Task: estimate the DFT (LDA) result for InGa3Se4 (P3m1).
Answer: effective mass of electrons 0.09 m_0

Q: What does DFT-r2SCAN give for cubic In2O3 ((001) in-plane biaxial strain of -1%) (remark: doubtful)?
A: The reciprocal of the direction-averaged inverse hole effective mass is 3.473 m_0.

Q: What does DFT-PBE give for tetragonal PtFe3 (P4/mmm) (using the MnFe3 cell parameters)?
A: The net magnetic moment μ is 1.70 μB/atom.
Experiment gives unstrained PtFe3 (Cu3Au type, Pm-3m) a saturation moment per atom of 2.24 μB (0 K, ordered state).

Q: What does SevenNet-l3i5+D3(BJ) (machine-learned potential) give for cubic K3Bi (under uniaxial strain of -1% in the [110] direction)?
A: The E_strained − E_unstrained is 0.126 meV per atom and the tension-positive uniaxial stress is -0.098 GPa.

Q: What does DFT (LDA) give for monoclinic FeNiB2 (P2/c) (remark: doubtful: it includes the strain energy of another functional's geometry)?
A: The relative energy E_rel (reference: I-4m2 ordering) is -17.16 meV per atom.

Q: What does DFT-PBEsol give for tetragonal KMgScN2 (P-4m2) (under 3 GPa)?
A: The effective mass of electrons is 0.41 m_0.

Task: estimate the PET-OMat-S (machine-learned potential) result for trigonal TaSi5C5Sn (P3).
Answer: heat of formation 0.38 eV atom⁻¹

Q: What does DFT-r2SCAN give for MAX-phase Nb2CGa?
A: The atomic volume is 14.5 Å3/atom.